an extra Zn atom in amorphous MgAl2O4, charge +2, mean over cells
functional: r2SCAN
remark: not checked against measurements; a learned potential made the glass; a lower path may be missing
overall barrier to travel 10 Å from the most stable position: 1.98 eV

amorphous InGaZnO4 of low density (4.75 g/cm³), O atom (bonded to 2 In, 1 Ga and 1 Zn; 2.74 Å from the defect) at an O vacancy holding two H (charge 0; as two H on metals; the missing O was bonded to 2 In, 1 Ga and 1 Zn; nearest metals In at 2.0 Å, Ga at 2.3 Å, In at 2.5 Å, Zn at 2.5 Å and Zn at 3.4 Å)
functional: r2SCAN
remark: such values missed their lab check; a learned potential made the glass
NQCC C_Q for ¹⁷O: 2.60 MHz
quadrupolar asymmetry parameter ηQ: 0.67

CH3CH* + O* → CH2CH* + OH* step on the (111) surface of Mo
functional: harmonic transition-state theory on r²SCAN+rVV10//rev-vdW-DF2
remark: the same calculation in rev-vdW-DF2 missed its lab check on barriers
log10 of the forward rate constant in s⁻¹ at 200 °C, per site at unit coverages: 3.2
log10 of the forward rate constant in s⁻¹ at 300 °C, per site at unit coverages: 4.7
log10 of the forward rate constant in s⁻¹ at 400 °C, per site at unit coverages: 5.8
log₁₀(k_−1/s⁻¹), reverse step, per site with θ = 1 for each reacting adsorbate, T = 300 °C: 6.1

α-cristobalite SiO2(101) with 4.9 single silanols per nm², C atom (in C5H15N2Si; bonded to 3 H and Si) of the adsorbed product of the step O-H* + SiMe2(NMe2)2 → O-SiMe(NMe2)2* + CH4, coverage 0.61 per nm²
functional: r²SCAN ΔSCF on r²SCAN+rVV10 geometries
remark: not checked against measurements; the product may have lower forms
ΔEb(C 1s) vs. C bound to 3 H and one Si in gaseous (CH3)2Si[N(CH3)2]2: 0.23 eV
initial-state contribution to ΔEB(C 1s), referenced to the C site with one Si and 3 H neighbors in Si(CH3)2[N(CH3)2]2(g): 0.79 eV
C 1s final-state shift referenced to C bonded to 3 H and Si in the free Me2Si(NMe2)2 molecule: -0.56 eV

Zr(NMe2)4 adsorbed on bare W(110), coverage 0.88 per nm², reacted: split into ZrC8H23N4 (on W) and H (on W), 2 C-H bonds opened and 1 Zr-H bond formed
functional: r²SCAN+rVV10
remark: this method missed its lab check; other products may be lower
reactive adsorption energy E_ads vs. gas-phase adsorbate (more negative = stronger binding): -5.27 eV

amorphous hydrogenated silicon carbonitride (a-SiCN:H) containing 39 at.% hydrogen (Si36N22C28H54 model), reaction Si-C + NH3 → Si-NH2 + H-C of one molecule with one Si-C bond, scissile bond of 1.92 Å chosen to give a low-energy transition structure, attacked Si center bearing 2 N and 2 C, departing C bearing 1 H and 3 Si, angled 93°, 102° and 146° from that bond
functional: r²SCAN+rVV10
remark: this method missed its lab check on reaction energies; the glass is a bond-switching model
ΔG_rxn (25 °C, each gas at 1 bar): -0.01 eV
ΔG_rxn (400 °C, each gas at 1 bar): 0.60 eV
ΔG_rxn (900 °C, each gas at 1 bar): 1.37 eV

amorphous HfO2 with 6.7 OH per nm², reaction O-H* + Hf(MeCp)2Me(OMe) → O-Hf(MeCp)2(OMe)* + CH4 (Hf(MeCp)2Me(OMe) = methoxo(methyl)bis(methylcyclopentadienyl)hafnium) at a full inhibitor layer of butanethiol (bound by BuSH + OH* → C4H9S* + H2O; 3.3 per nm²), 1.19 nm² cell
functional: rev-vdW-DF2//r²SCAN+rVV10
remark: not checked against measurements; a surface atom is drawn up, over an unknown barrier; one patch of a glass that a learned potential made; the separated products may be too high
reaction energy between isolated reactants and isolated products: -0.29 eV

β-Si3N4 in P63/m, Mg on Si's site next to O on N's site, in its lowest form at each charge
functional: HSE06
remark: the supercell may bias an open shell's anisotropy; not checked against measurements
shift of the defect formation energy on -1.5% hydrostatic volume change, q = +1, Fermi level pinned at the valence band maximum: 201 meV
shift of the defect formation energy on +1.5% hydrostatic volume change, q = +1, Fermi level pinned at the valence band maximum: -204 meV
E_form(ε_biax = +2%) − E_form(ε_biax = 0), (001) plane, q = +1, EF = EV: -520 meV
formation enthalpy change of the defect in charge state +1 with uniaxial loading along [100] to -1% strain, preferred orientation, Fermi energy at the valence-band edge: 34 meV
formation enthalpy change of the defect in charge state +1 with uniaxial loading along [100] to +1% strain, preferred orientation, Fermi energy at the valence-band edge: -127 meV